DFT (PBEsol) gives Au substituting for Cr in C11b Cr2Al (space group I4/mmm) (1 in 18) a ΔE_sub of 0.55 eV.
HSE06 hybrid DFT gives the point defect Cu_Co in Co2AuSn4 (space group R-3m) (1 of 8 replaced) a DOS within ~0.4 eV of E_F of 0.346 states/eV per atom.
DFT (PBEsol) predicts that the point defect Ga_Si (5-fold site) in ordered CaZn2Ge0.5Si1.5 (space group C222) (1 of 9 replaced) has a ΔE_sub of 0.01 eV.
r2SCAN+rVV10+SOC gives the point defect Ge_Pb in pyrite-type PbO2 (6.25% Ge-doped) a calculated occupied-unoccupied gap of 0.000 eV.
r2SCAN meta-GGA predicts that the point defect Bi_Te in KTeOF3 (space group P21) (1 of 4 replaced) has a M_tot per cell of 1 μB and a maximum site-projected spin moment of 0.891 μB.
HISS predicts that InGa3Al3As7 (space group Cm) has a calculated maximum bandgap in the neighbourhood of the Fermi energy of 1.411 eV and a calculated occupied-unoccupied gap of 1.411 eV.
GAM gives the neutral point defect V_La in CaLa2SbN (space group P4/mmm) (30 atoms per supercell) a DOS within ~0.4 eV of E_F of 0.895 states/eV per atom.
HISS predicts that TaMoSi (space group P-62m) has a DOS within ~0.4 eV of E_F of 0.253 states/eV per atom.
vdW-DF-C09 predicts that Y3Al4Ge2 (space group P31m) has a DOS within ~0.4 eV of E_F of 0.421 states/eV per atom.
r2SCAN+SOC predicts that the neutral point defect V_Sb (site 1 of 3) in Sr2CaPd3Sb4 (space group P-4m2) (30 atoms per supercell) has a DOS within ~0.4 eV of E_F of 0.428 states/eV per atom.
DFT (PBEsol) gives the (110) facet of NbW2Mo (space group F-43m) (film 11.2 angstroms in thickness) a work function Φ of 4.66 eV.
r2SCAN+rVV10 predicts that PdCrO4 (space group Cmmm) has a net spin moment of 0.33 μB per atom.
TASK predicts that In2GeS (space group I-42d) has a m_e* of 0.07 m₀.
r2SCAN50 gives the point defect Si_Al in SrAl2P2 (space group P63/mmc) (1 of 12 replaced) a calculated occupied-unoccupied gap of 0.000 eV.
HSE12s gives the (10-10) facet of Ba5Ca (space group P-62m) (film 12.8 angstroms in thickness) a calculated bandgap of 0.00 eV.
HSE06+D3 gives Sn2PtSe5S (space group Cm) a calculated bandgap of 1.40 eV.